Calculated properties

According to r²SCAN+rVV10 on rescaled r²SCAN geometries, interstitial P in MoN [Pnma] (P takes a site of N and pushes that atom out, under 1 bar of P2, if no compound forms) (remark: not checked against measurements; the defect's cell may have distorted, which slightly raises its energy; the small cell strains the interstitial, raising its energy) has a log10 of the solubility in P atoms per host atom (100 °C) of -53.2, a log10 of the solubility in P atoms per host atom (400 °C) of -31.7 and a log10 of the solubility in P atoms per host atom (800 °C) of -21.6.
At the r2SCAN meta-GGA level, P_i in Pt [Fm-3m] (p(PH3) = p(H2) = 1 bar, assuming no compound formation) (remark: not checked against measurements; run without spin, though r2SCAN would give the crystal moments) shows a log10 of the solubility in P atoms per host atom (100 °C) of -5.7 and a log10 of the solubility in P atoms per host atom (400 °C) of -3.0.
At the RPBE level, P_i in Co [Fm-3m] (FM order, P_P2 = 1 bar, formation of compound phases not considered) (remark: not checked against measurements) shows a log10 of the solubility in P atoms per host atom (100 °C) of -14.0, a log10 of the solubility in P atoms per host atom (400 °C) of -9.6 and a log10 of the solubility in P atoms per host atom (800 °C) of -7.5.